DFT results

Calculations on a (1 1 0) slab of orthorhombic GeO4Si (#20) (10.0 Å thick) with revTPSS yield an ionization potential of 8.11 eV.

With GGA-PBEsol, we obtain for the (100) surface of ZrTiO4 (C2/m) (10.1 Å film) a surface energy of 1.18 J/m2.

With HSE03, we obtain for the (11-20) surface of Cd2PCl (P3m1) (8.6 Å film) an electron affinity of 4.14 eV.

Calculations on Ti on the Nb site (Ti_Nb) in anti-NiAs-type niobium nitride (12.5% Ti doping) with GGA-PBE yield a lattice constant a of 2.979 Å, a lattice constant c of 5.512 Å, a mean distance from the doped site to its 6 nearest neighbours of 2.191 Å and a change in volume per atom of -1.308 %.

With PBE+D3(BJ), we obtain for Bi on the Se site (Bi_Se) (site 1 of 4) in trigonal MoS2Se2W (#156) (substitution level 1/12) a lattice constant a of 3.209 Å, a lattice constant c of 25.28 Å, a mean distance from the doped site to its 3 nearest neighbours of 2.886 Å and a change in volume per atom of 1.313 %.

Calculations on a sheet of SnGeTe4 with r2SCAN+D3(BJ) yield a density of states within about 0.4 eV of the Fermi level of 0.527 states/eV per atom.

With GGA-PBE, we obtain for ilmenite-type MnNiO3 (remark: not the ground state) a volume of 9.7 Å³/atom.

Calculations on a (0001) slab of magnesium metagermanate ilmenite (13.9 Å thick) with GGA-PBE yield an ionization potential of 5.77 eV.

Calculations on Ta on the W site (Ta_W) in tetragonal tungsten disilicide (-3.6% biaxial strain in the (001) plane, 1/9 doping) with GGA-PBEsol yield a lattice constant a of 3.089 Å, a lattice constant c of 7.997 Å, a mean distance from the doped site to its 10 nearest neighbours of 2.587 Å and a change in volume per atom of 0.508 %.

Calculations on Fe on the vanadium site (Fe_V) in cubic MoTaV4 (#216) (substitution level 1/16) with rev-vdW-DF2 (remark: doubtful: the average over energy may be far from the value at the Fermi level itself, and can even change the other way) yield a density of states within about 0.4 eV of the Fermi level of 0.683 states/eV per atom.

Calculations on the (001) surface of TiSe (Pnma) (9.3 Å film) with GGA-PBE yield a work function of 3.81 eV.

As measured, Al2O3 (phase not stated) has an electron affinity of 1.92 eV. Calculations on a (11-20) slab of rhombohedral Al2O3 (aluminum oxide) (#148) (7.2 Å thick) with HSE06@PBE yield an electron affinity of 3.33 eV.

Calculations on Ti on the Bi site (Ti_Bi) in rhombohedral BiSbSe2Te (#160) (substitution level 1/7) with PBE+D3(BJ) yield a net spin moment of the cell of 0.901 μB and a largest spin moment on one atom of 0.605 μB.

Calculations on orthorhombic AlMoW2 (#44) with WC (remark: doubtful: it includes the strain energy of another functional's geometry) yield an energy of mixing from Mo3Al and W3Al in the Immm structure of 6.103 meV/atom.

With LDA, we obtain for orthorhombic CN2Ta3 (#38) (remark: doubtful: it includes the strain energy of another functional's geometry) a formation energy of -1.32 eV/atom.

Calculations on the (100) surface of WIrO4 (P-421m) (6.9 Å film) with LDA yield a density of states within about 0.2 eV of the Fermi level of 0.374 states/eV per atom.

With AM05, we obtain for Ge on the Si site (Ge_Si) (4-fold site) in rhombohedral CoNiSi4 (#166) (25% Ge doping) a density of states within about 0.4 eV of the Fermi level of 0.218 states/eV per atom.

Calculations on a (0 1 0) slab of orthorhombic AsGa2In3P4 (#44) (6.1 Å thick) with GGA-PBEsol yield a mean distance to the nearest neighbour of 2.454 Å, a distance between the film's outermost nuclei of 4.620 Å and a shortest distance between two atoms of 2.358 Å.

With LDA, we obtain for Nb on the Ti site (Nb_Ti) in a sheet of CdCl6Ti (substitution level 1/4) an electron affinity of 5.87 eV.

With SevenNet-l3i5 (machine-learned potential), we obtain for a (0001) slab of hexagonal Nb3Te4 (#176) (9.0 Å thick) a surface energy of 0.58 J/m2.

With PW91, we obtain for the (110) surface of BaHg (Pm-3m) (11.6 Å film) (remark: doubtful: it includes the strain energy of another functional's geometry) a surface energy of 0.41 J/m2.

Calculations on a free-standing 2D crystal of monoclinic HfS5SeSn2 (#8) (layer count 1) with rev-vdW-DF2 (remark: doubtful: it includes the strain energy of another functional's geometry) yield a formation energy of -0.73 eV/atom.

With r2SCAN+D3(BJ), we obtain for a neutral Ga vacancy (site 2 of 3) in Ga3AlN4 (Cm) (32-atom cell, from the pure elements) (remark: doubtful: it includes the strain energy of another functional's geometry) a formation energy of 7.39 eV.

Calculations on trigonal LaLuO3 (lanthanum lutetium oxide) (#156) with GGA-PBEsol yield a lattice constant a of 3.745 Å and a lattice constant c of 17.61 Å.

With GGA-PBEsol, we obtain for a (11-20) slab of hexagonal LaSr (#187) (5.8 Å thick) a work function of 2.61 eV.

With r²SCAN, we obtain for monoclinic HfMoNi2Si8 (#10) (remark: doubtful: it includes the strain energy of another functional's geometry) an energy of mixing from HfNiSi4 and MoNiSi4 in the R-3m structure of 17.73 meV/atom.

Experimentally, bulk MoC (phase not stated) has a band gap of 0 eV (a metal, no gap). Calculations on the (10-10) surface of MoC (P63/mmc) (5.0 Å film) with GGA-PBEsol yield a computed band gap of 0.00 eV.

With LDA, we obtain for the (11-20) surface of PbSiGe2 (R3m) (8.3 Å film) (remark: doubtful) a density of states within about 0.2 eV of the Fermi level of 0.203 states/eV per atom.

With PBE+D3, we obtain for monoclinic AlAs2GaIn2P2 (#6) (remark: doubtful: it includes the strain energy of another functional's geometry) an energy of mixing from Ga3AlP2As2 and In3AlP2As2 in the Pm structure of 4.520 meV/atom.

Calculations on monoclinic HfO8Ti2Zr (#3) with GGA-PBE yield a highest zone-centre vibration of the computed cell of 788.2 cm⁻¹ and an energy of mixing from HfTiO4 and ZrTiO4 in the P2/c structure of 0.144 meV/atom.

With r²SCAN, we obtain for the (110) surface of ScAlN2 (P4/mmm) (12.8 Å film) (remark: doubtful: it includes the strain energy of another functional's geometry) a surface energy of 1.02 J/m2.

With rev-vdW-DF2, we obtain for trigonal BiGe2SbTe5 (#156) a lattice constant a of 4.302 Å and a lattice constant c of 17.23 Å.